second transition state in the aqueous oxidation of the Si-Ge bond of Si(GeH3)(OH)2-GeH3 (a cluster model of SiGe) by ClO⁻, 3 further explicit waters, etchant at 1 mol/L, multistep oxidation; at this point: Ge-O forms, Si-Ge breaks and O-Cl breaks
functional: ωB97M-V/SMD//B3LYP-D4
Si-Ge Wiberg bond order (bond to the leaving group): 0.75
intrinsic atomic orbital charge on the central Si: 1.24 e
intrinsic atomic orbital charge on the leaving Ge: 0.12 e

second transition state in the aqueous oxidation of the Si-Ge bond of SiH2(GeH3)-GeH3 (a cluster model of SiGe) by ClO⁻, 3 further explicit waters, etchant at 1 mol/L, multistep oxidation; at this point: Ge-O forms, Si-Ge breaks and O-Cl breaks
functional: ωB97M-V/SMD//B3LYP-D4
Si-Ge Wiberg bond order (bond to the leaving group): 0.79
intrinsic atomic orbital charge on the central Si: 0.60 e
intrinsic atomic orbital charge on the leaving Ge: 0.17 e

first transition state for cleavage of the Si–Ge bond in the SiGe cluster model SiH2(OH)-Ge(SiH3)3 by OH⁻ in aqueous solution, 3 further explicit waters, etchant at 1 mol/L, direct path with no adduct; at this point: Si-O forms, Si-Ge breaks and H transfer
functional: ωB97M-V/SMD//B3LYP-D4
Si-Ge Wiberg bond order (bond to the leaving group): 0.79
intrinsic atomic orbital charge on the central Si: 1.02 e
intrinsic atomic orbital charge on the leaving Ge: -0.36 e
Si-O Wiberg bond order (forming bond): 0.25

third transition state in the aqueous cleavage of the Si-Ge bond of SiH2(GeH3)-GeH3 (a cluster model of SiGe) by HF with acetic acid, 3 further explicit waters, etchant at 1 mol/L, its parts already together, associative path; at this point: H transfer
functional: ωB97M-V/SMD//B3LYP-D4
Si-Ge Wiberg bond order (bond to the leaving group): 0.05
intrinsic atomic orbital charge on the central Si: 0.89 e
intrinsic atomic orbital charge on the leaving Ge: -0.16 e

second transition state in the aqueous oxidation of the Si-Ge bond of SiH2F-GeH3 (a cluster model of SiGe) by H2O2, 3 further explicit waters, etchant at 1 mol/L, multistep oxidation; at this point: Ge-O forms, Si-Ge breaks, O-O breaks and 2 H transfers
functional: ωB97M-V/SMD//B3LYP-D4
Si-Ge Wiberg bond order (bond to the leaving group): 0.67
intrinsic atomic orbital charge on the central Si: 1.12 e
intrinsic atomic orbital charge on the leaving Ge: 0.09 e

the first transition state in the aqueous oxidation of the Si-Ge bond of Si(GeH3)(OH)2-GeH3 (a cluster model of SiGe) by HOCl, 3 further explicit waters, etchant at 1 mol/L, multistep oxidation; at this point: Si-O forms and H transfer
functional: ωB97M-V/SMD//B3LYP-D4
Si-Ge Wiberg bond order (bond to the leaving group): 0.89
intrinsic atomic orbital charge on the central Si: 1.15 e
intrinsic atomic orbital charge on the leaving Ge: 0.15 e
Si-O Wiberg bond order (forming bond): 0.25

first intermediate in the aqueous cleavage of the Si-Ge bond of Si(OSiH3)2(GeH3)-GeH3 (a cluster model of SiGe under its native oxide) by HF, 3 further explicit waters, etchant at 1 mol/L, associative path; at this point: adduct
functional: ωB97M-V/SMD//B3LYP-D4
Si-Ge Wiberg bond order (bond to the leaving group): 0.89
intrinsic atomic orbital charge on the central Si: 1.20 e
intrinsic atomic orbital charge on the leaving Ge: 0.15 e
Si-F Wiberg bond order (new bond): 0.43

the third transition state in the aqueous cleavage of the Si-Ge bond of SiF3-GeH3 (a cluster model of SiGe) by F⁻, 3 further explicit waters, etchant at 1 mol/L, associative path; at this point: Si-Ge breaks
functional: ωB97M-V/SMD//B3LYP-D4
Si-Ge Wiberg bond order (bond to the leaving group): 0.08
intrinsic atomic orbital charge on the central Si: 2.05 e
intrinsic atomic orbital charge on the leaving Ge: -0.38 e

first transition state for cleavage of the Si–Ge bond in the SiGe cluster model SiH3-GeH3 by HF2⁻ in aqueous solution, 3 further explicit waters, etchant at 1 mol/L, associative path; at this point: Si-F forms
functional: ωB97M-V/SMD//B3LYP-D4
Si-Ge Wiberg bond order (bond to the leaving group): 0.88
intrinsic atomic orbital charge on the central Si: 0.60 e
intrinsic atomic orbital charge on the leaving Ge: 0.09 e
Si-F Wiberg bond order (forming bond): 0.19

aqueous-phase SiHF2-GeH3, before any attack on the bond shown by the dash
functional: ωB97M-V/SMD//B3LYP-D4
Si-Ge Wiberg bond order (bond to the leaving group): 0.95
intrinsic atomic orbital charge on the central Si: 1.38 e
intrinsic atomic orbital charge on the leaving Ge: 0.19 e
HOMO energy: -10.286 eV
LUMO energy (may be a diffuse state): 1.073 eV

first transition state for cleavage of the Si–Ge bond in the SiGe cluster model Si(GeH3)3-GeH3 by HF2⁻ in aqueous solution, 3 further explicit waters, etchant at 1 mol/L, associative path; at this point: Si-F forms and 2 H transfers
functional: ωB97M-V/SMD//B3LYP-D4
Si-Ge Wiberg bond order (bond to the leaving group): 0.96
intrinsic atomic orbital charge on the central Si: 0.27 e
intrinsic atomic orbital charge on the leaving Ge: 0.24 e
Si-F Wiberg bond order (forming bond): 0.20

first intermediate in HF-induced Si–Ge bond rupture in water for a SiH(GeH3)F–GeH3 cluster representing SiGe, 3 further explicit waters, etchant at 1 mol/L, associative path; at this point: adduct
functional: ωB97M-V/SMD//B3LYP-D4
Si-Ge Wiberg bond order (bond to the leaving group): 0.94
intrinsic atomic orbital charge on the central Si: 0.88 e
intrinsic atomic orbital charge on the leaving Ge: 0.17 e

first reaction intermediate formed when the OH⁻ ion cleaves the Si-Ge bond of Si(GeH3)2(OH)-GeH3 (a model cluster for SiGe) in aqueous solution, 3 further explicit waters, etchant at 1 mol/L, associative path; at this point: adduct
functional: ωB97M-V/SMD//B3LYP-D4
Si-Ge Wiberg bond order (bond to the leaving group): 0.67
intrinsic atomic orbital charge on the central Si: 0.92 e
intrinsic atomic orbital charge on the leaving Ge: -0.04 e

TS3 for Si–Ge cleavage by HF in the SiGe cluster model SiH(GeH3)F-GeH3 in aqueous solution, 3 further explicit waters, etchant at 1 mol/L, associative path; at this point: H transfer
functional: ωB97M-V/SMD//B3LYP-D4
Si-Ge Wiberg bond order (bond to the leaving group): 0.04
intrinsic atomic orbital charge on the central Si: 1.33 e
intrinsic atomic orbital charge on the leaving Ge: -0.39 e

first saddle point on the reaction path for Si–Ge bond breaking by water with NH3 assistance in the water-solvated SiGe model cluster Si(GeH3)(OH)2-GeH3, 3 further explicit waters, etchant at 1 mol/L, associative path; at this point: Si-O forms
functional: ωB97M-V/SMD//B3LYP-D4
Si-Ge Wiberg bond order (bond to the leaving group): 0.89
intrinsic atomic orbital charge on the central Si: 1.20 e
intrinsic atomic orbital charge on the leaving Ge: 0.13 e
Si-O Wiberg bond order (forming bond): 0.27

first intermediate in the aqueous cleavage of the Si-Ge bond of Si(OH)3-GeH3 (a cluster model of SiGe) by water, 3 further explicit waters, in pure water, associative path; at this point: adduct
functional: ωB97M-V/SMD//B3LYP-D4
Si-Ge Wiberg bond order (bond to the leaving group): 0.86
intrinsic atomic orbital charge on the central Si: 1.55 e
intrinsic atomic orbital charge on the leaving Ge: 0.11 e